Calculated properties

## interstitial O in amorphous InGaZnO4, at a site where it rests at charge 0 as a peroxide ion, with O bonded to In at 2.22 Å, and O bonded to Ga at 1.92 Å, Ga at 2.08 Å, In at 2.39 Å
hybrid DFT (HSE06) results
remark: a learned potential made the glass; not checked against measurements, and a related check on crystals missed; a single hole may be bound too weakly; one site in one model; includes a lasting rearrangement of the glass
U_eff: -0.25 eV

## an interstitial O2 molecule in amorphous In-Ga-Zn oxide (In:Ga:Zn = 4:1:1), at a site beside a void where it rests at charge 0 as a triplet O2 molecule, with O bonded to no metal, and O bonded to no metal
DFT (r2SCAN) results
remark: a learned potential made the glass; not checked against measurements, and a related check on crystals missed; one site in one model
U_eff: -0.25 eV

## an O vacancy near the interface of amorphous HfO2 on amorphous InGaZn4O7, 4.0 Å into the amorphous InGaZn4O7 from interface 1, at a site bonded to 1 In + 3 Zn
TASK results
remark: one site in one model; a nearby site is lower; a lower state of another sort isn't counted; not converged with the cell's size; a lower structure may be missing; the same calculation in HSE06 missed its lab check
defect effective U parameter centered on charge state +1: -0.93 eV

## a Ga vacancy near the interface of Al2O3 on GaN(0001), 4.2 Å into the GaN from interface 2, the N face, (000-1), of GaN against Al2O3, at a site bonded to 4 N
HISS results
remark: one site in one model; the same calculation in HSE06 missed its lab check
defect effective U parameter centered on charge state -1: 0.43 eV
defect effective U parameter centered on charge state -2: 0.38 eV